* m-HfO2, Mg substitutional on Hf adjacent to a H interstitial, charge -1, C1 symmetry, local vibrational mode: the 3rd highest of 3, a bend or wag of H across its bond to O: DFT (r2SCAN) (remark: its lab check passed, but had no case like this; may lie within the host's longitudinal optical band) ¹⁶O → ¹⁸O isotope shift of the harmonic frequency for a nearby O atom -7.0 cm^-1